We ran PBEsol on Sr4Pb4S4Te3Se [R3m] and found that its SrPbSSe–SrPbSTe mixing energy (R3m endmembers as reference) is 8.753 meV per atom and its directional harmonic mean hole mass ⟨1/mh*⟩⁻¹ is 0.405 m0.